According to r²SCAN, IrNi$_{3}$ [No. 59] has a sizes of spin moments (with spin-orbit coupling, Ni) of 0.86 μB, a sizes of spin moments (with spin-orbit coupling, Ir) of 0.90 μB and a net spin moment (with spin-orbit coupling) of 3.33 μB per formula unit.

At the r²SCAN level, PuCuSrSe$_{4}$ [No. 11] shows a sizes of spin moments (with spin-orbit coupling, Pu) of 4.30 μB and a net spin moment (with spin-orbit coupling) of 4.07 μB per formula unit.

According to r²SCAN, Pu$_{2}$AgK$_{3}$O$_{9}$ [No. 164] has a sizes of spin moments (with spin-orbit coupling, Pu) of 1.17 μB.

At the r²SCAN level, Pt$_{5}$Ni$_{7}$ [No. 3] shows a sizes of spin moments (with spin-orbit coupling, Pt) of 0.29 μB and a net spin moment (with spin-orbit coupling) of 7.32 μB per formula unit.

According to r²SCAN+U+rVV10, MoTlRb$_{2}$Cl$_{6}$ [No. 11] has a sizes of spin moments (with spin-orbit coupling, Mo) of 2.13 μB.

At the r²SCAN level, Gd(IO$_{3}$)$_{3}$ (gadolinium iodate) [No. 14] shows a sizes of spin moments (with spin-orbit coupling, Gd) of 6.84 μB and a net spin moment (with spin-orbit coupling) of 6.97 μB per formula unit.

At the r²SCAN+U level, URb$_{2}$Br$_{4}$Cl$_{2}$ [No. 12] shows a sizes of spin moments (with spin-orbit coupling, U) of 1.77 μB and a net spin moment (with spin-orbit coupling) of 1.90 μB per formula unit.

According to r²SCAN+U, Mn$_{2}$PbO$_{6}$ [No. 162] has a sizes of spin moments (with spin-orbit coupling, Mn) of 2.55 μB.